[PBEsol] Pd3Au3Cu2 (Immm), (100) surface plane, 5.9 Å thick layer: workfunction = 5.16 eV
[r2SCAN] Ta2VRu5 (Pbam), (100) surface plane, 8.0 Å thick layer: workfunction = 4.15 eV
[r2SCAN+rVV10] Ru2Si (C2/m), (001) surface plane, 10.8 Å thick layer: workfunction = 4.68 eV
[HSE06] ZrNiAuAl, slab model of the (10-10) surface, about 11 Å thick, with zinc in place of the outermost gold: workfunction = 3.52 eV